First-principles data

## TaAlBa₂O₆ (P4/mmm)
GGA-PBE results
remark: without LO-TO splitting
highest zone-center phonon frequency: 675 cm-1

## maldonite (BiAu₂), at a pressure of 1.5 GPa
PET-OMAD-S (machine-learned potential) results
remark: without LO-TO splitting
highest zone-center phonon frequency: 194 cm-1

## Zr₃Sr₂BaO₉ (P3̄m1)
r²SCAN results
remark: without LO-TO splitting
highest zone-center phonon frequency: 820 cm-1

## ordered Cd₀.₇₅Zn₀.₂₅S₀.₇₅Se₀.₂₅ (R3m), (101̄0)-plane biaxial strain: +2.4%
Stillinger-Weber (force field) results
remark: without LO-TO splitting
highest zone-center phonon frequency: 402 cm-1